Calculations on Au<sub>2</sub>InSn<sub>2</sub>Sb in P-4m2 with DFT-HSE06 yield a density of states within about 0.4 eV of the Fermi level of 0.362 states/eV per atom.
With DFT (LDA), we obtain for InAl<sub>3</sub>N<sub>3</sub>As in Pm a volume of 13.8 Å³ per atom.